Computed values

We ran harmonic transition-state theory on optB88-vdW//rev-vdW-DF2 on the reaction Si3H8* + Br* -> SiH3SiH2SiH2* + HBr* on silicon-terminated Mo3Si(110) precovered with 7.4 Br/nm² (1.35 nm² cell) (remark: the same calculation in rev-vdW-DF2 missed its lab check on clean surfaces' barriers; it may split as it lands; the barrier may be too high, as the path starts above the reactants' lowest state; the layer rearranges into a higher form than its reference, and a lower one may exist) and found that its log10 of the site-normalized forward rate constant in s⁻¹ at unit coverages, 200 °C is -13.5, its log10 of the site-normalized forward rate constant in s⁻¹ at unit coverages, 300 °C is -9.3 and its log10 of the site-normalized forward rate constant in s⁻¹ at unit coverages, 400 °C is -6.4.

We ran harmonic transition-state theory on RPBE//rev-vdW-DF2 on the reaction Ir(EtCp)(cod)* → Ir(cyclo[C(CHCH3)CHCHCHCH])(cod)* + H* on Ir(211) precovered with 7.7 CO per nm² (1.82 nm² cell, cod: 1,5-cyclooctadiene) (remark: may be too fast, as any rise to the separated fragments isn't counted; the reactant is unbound in this method, so this means little) and found that its log₁₀ of the forward rate constant kf (s⁻¹) at 200 °C is 1.8, its log₁₀ of the forward rate constant kf (s⁻¹) at 300 °C is 3.7 and its log₁₀ of the forward rate constant kf (s⁻¹) at 400 °C is 5.1.

When Si2H6* → 2 SiH3* over Si-terminated tetragonal MoSi2(112) bearing 4.8 Cl atoms/nm² (1.24 nm² cell) is calculated with harmonic transition-state theory on rev-vdW-DF2 (remark: this method missed its lab check on clean surfaces' barriers; the surface itself rearranges; the layer rearranges into a higher form than its reference, and a lower one may exist; DFT didn't follow the whole path; further bonds break past the saddle), the log₁₀ of the forward rate constant kf (s⁻¹) at 200 °C is 3.0, the log₁₀ of the forward rate constant kf (s⁻¹) at 300 °C is 4.5, the log₁₀ of the forward rate constant kf (s⁻¹) at 400 °C is 5.5, the lg(k_rev/s⁻¹) at 300 °C, site-normalised, unit coverages is 0.3 and the log10 of the reactive sticking coefficient at 300 °C, neglecting site blocking by the layer is -9.2.

We ran harmonic transition-state theory on RPBE//rev-vdW-DF2 on the elementary step SiHCl3* → SiCl3* + H* on the Ni/Si-terminated NiSi(111) surface precovered by 1.3 iPr-amd nm⁻² (1.54 nm² cell, iPr-amd: N,N'-diisopropylacetamidinate) (remark: the layer rearranges into a higher form than its reference, and a lower one may exist; may be too fast, as any rise to the separated fragments isn't counted; the reactant is unbound in this method, so this means little) and found that its log₁₀ of the forward rate constant kf (s⁻¹) at 200 °C is 2.1, its log₁₀ of the forward rate constant kf (s⁻¹) at 300 °C is 3.8 and its log₁₀ of the forward rate constant kf (s⁻¹) at 400 °C is 5.0.

When the surface reaction N2H4(ads) → 2 NH2(ads) on Rh(111) with 1.9 EtCp per nm² coadsorbed (1.57 nm² cell) is calculated with harmonic transition-state theory on RPBE//rev-vdW-DF2, the log₁₀ of the forward rate constant kf (s⁻¹) at 200 °C is 3.4, the log₁₀ of the forward rate constant kf (s⁻¹) at 300 °C is 4.9, the log₁₀ of the forward rate constant kf (s⁻¹) at 400 °C is 5.9 and the lg(k_rev/s⁻¹) at 300 °C, site-normalised, unit coverages is -0.4.

When the reaction Rh(acac)2* → Rh(acac)* + acac* on Al/Rh-terminated RhAl(110) (acac: acetylacetonate) is calculated with harmonic transition-state theory on optB88-vdW//rev-vdW-DF2 (remark: the same calculation in rev-vdW-DF2 missed its lab check on barriers; the barrier may be too low, as DFT didn't follow the whole path; the barrier may be far too high, as the path may not begin at the reactant's lowest pose), the log₁₀ of the forward rate constant kf (s⁻¹) at 200 °C is 7.2, the log₁₀ of the forward rate constant kf (s⁻¹) at 300 °C is 8.6, the log₁₀ of the forward rate constant kf (s⁻¹) at 400 °C is 9.7 and the lg(k_rev/s⁻¹) at 300 °C, site-normalised, unit coverages is 2.9.

We ran harmonic transition-state theory on optB88-vdW//rev-vdW-DF2 on the reaction TiF4* + Al* → TiF3* + AlF* on Al-terminated γ-TiAl(110) precovered with 17.5 Al per nm² (1.37 nm² cell) (remark: the same calculation in rev-vdW-DF2 missed its lab check on clean surfaces' barriers; the barrier may be too low, as DFT didn't follow the whole path; may be too fast, as any rise to the separated fragments isn't counted) and found that its log10 of the site-normalized forward rate constant in s⁻¹ at unit coverages, 200 °C is 4.4, its log10 of the site-normalized forward rate constant in s⁻¹ at unit coverages, 300 °C is 6.1 and its log10 of the site-normalized forward rate constant in s⁻¹ at unit coverages, 400 °C is 7.2.

We ran harmonic transition-state theory on r2SCAN+rVV10//rev-vdW-DF2 on the reaction TiBr2* + H* → TiBr* + HBr* on Si/Ti-terminated C54-TiSi2(131) (axes a < b < c) (remark: the same calculation in rev-vdW-DF2 missed its lab check on barriers; no saddle, and the path may rise further) and found that its log10 of the site-normalized forward rate constant in s⁻¹ at unit coverages, 200 °C is -15.1, its log10 of the site-normalized forward rate constant in s⁻¹ at unit coverages, 300 °C is -10.0, its log10 of the site-normalized forward rate constant in s⁻¹ at unit coverages, 400 °C is -6.4 and its lg(k_rev/s⁻¹) at 300 °C, site-normalised, unit coverages is 11.1.

We ran harmonic transition-state theory on optB88-vdW//rev-vdW-DF2 on the reaction Cu(dmap)2* + H* → Cu(dmap)* + Hdmap* on Al-terminated θ-CuAl2(001) precovered with 16.4 H per nm² (1.83 nm² cell, Hdmap: 1-dimethylamino-2-propanol, dmap: 1-dimethylamino-2-propoxide) (remark: the same calculation in rev-vdW-DF2 missed its lab check on clean surfaces' barriers; the surface itself rearranges; a bond is so stretched that an adsorbate may be little more than its pieces; the layer rearranges into a higher form than its reference, and a lower one may exist; an adsorbed state may be short-lived; it may split as it lands; the barrier may be far too high, as the path may not begin at the reactant's lowest pose; may include a further rebuilding of the surface; may be too fast, as any rise to the separated fragments isn't counted) and found that its log10 of the site-normalized forward rate constant in s⁻¹ at unit coverages, 200 °C is -24.3, its log10 of the site-normalized forward rate constant in s⁻¹ at unit coverages, 300 °C is -17.8 and its log10 of the site-normalized forward rate constant in s⁻¹ at unit coverages, 400 °C is -13.2.

We ran harmonic transition-state theory on RPBE//rev-vdW-DF2 on the fragmentation of surface-bound Mo(NH3)P(PF3)3 into surface-bound Mo(NH3)P(PF3)2 and PF3 on the (001) face of beta-Mo2N terminated by molybdenum and nitrogen and found that its log₁₀ of the forward rate constant kf (s⁻¹) at 200 °C is 5.6, its log₁₀ of the forward rate constant kf (s⁻¹) at 300 °C is 7.1, its log₁₀ of the forward rate constant kf (s⁻¹) at 400 °C is 8.2 and its lg(k_rev/s⁻¹) at 300 °C, site-normalised, unit coverages is -1.5.

When the reaction Al(CH3CH(CH2)CH3)3* → Al(CH3CH(CH2)CH3)2* + CH3CH(CH2)CH3* on Al/Ni-terminated NiAl(110) precovered with 1.8 acac per nm² (1.64 nm² cell, acac: acetylacetonate) is calculated with harmonic transition-state theory on RPBE//rev-vdW-DF2 (remark: may be too fast, as any rise to the separated fragments isn't counted; the reactant is unbound in this method, so this means little), the log₁₀ of the forward rate constant kf (s⁻¹) at 200 °C is 11.3, the log₁₀ of the forward rate constant kf (s⁻¹) at 300 °C is 11.6 and the log₁₀ of the forward rate constant kf (s⁻¹) at 400 °C is 11.8.

We ran harmonic transition-state theory on r2SCAN+rVV10//rev-vdW-DF2 on the reaction Zr(CH3)CpCl2* → ZrCpCl2* + CH3* on Al-terminated D023-ZrAl3(110) (remark: the same calculation in rev-vdW-DF2 missed its lab check on barriers) and found that its log₁₀ of the forward rate constant kf (s⁻¹) at 200 °C is 12.0, its log₁₀ of the forward rate constant kf (s⁻¹) at 300 °C is 12.1, its log₁₀ of the forward rate constant kf (s⁻¹) at 400 °C is 12.2 and its lg(k_rev/s⁻¹) at 300 °C, site-normalised, unit coverages is 6.9.